Calculated properties

YRhSi2 (Cmcm) was studied in r²SCAN, where its d$_{NN}$(Rh–Si) equals 2.32 Å and its d$_{NN}$(Y–Si) equals 3.12 Å.

Within r²SCAN, MgCrFe2B4 (Pmmm) is found to have a shortest B–B bond length of 1.75 Å, a d$_{NN}$(Fe–B) of 2.08 Å, a d$_{NN}$(Cr–B) of 2.24 Å and a d$_{NN}$(Mg–B) of 2.47 Å.